First-principles data

We ran HISS on a Si dangling bond (backed by three Si, a centre of the Pb family) with added H near the interface of SiO2 on Si(110) (d_int = 0.8 Å (in Si, from interface #2)) (remark: one site in one model; a lower structure may be missing; the same calculation in HSE06 missed its lab check) and found that its passivation energy E_pass vs. molecular H2 (EF = Ev + Eg/2 of Si, exothermic if negative) is -1.16 eV.
When a Ga atom (neighbours O at 1.88, 1.91, 1.93, 1.99 and 1.99 Å; nearest metal In at 2.71 Å; 4.28 Å from the defect) at an O vacancy (charge +1; the missing O was bonded to 3 Ga; nearest metals Ga at 1.7 Å, Ga at 1.9 Å, Ga at 2.6 Å, Ga at 3.4 Å and Zn at 3.4 Å) in non-crystalline In–Ga–Zn oxide with [In]:[Ga]:[Zn] = 1:2:1 is calculated with HSE06 on r2SCAN geometries (remark: a learned potential made the glass; this form is never the stable one in HSE06), the integrated s spin density within the atom's PAW sphere is 0.001 electrons, the np↑ − np↓ within the atomic PAW sphere is 0.002 electrons and the d-projected spin population within the atomic PAW sphere is 0.001 electrons.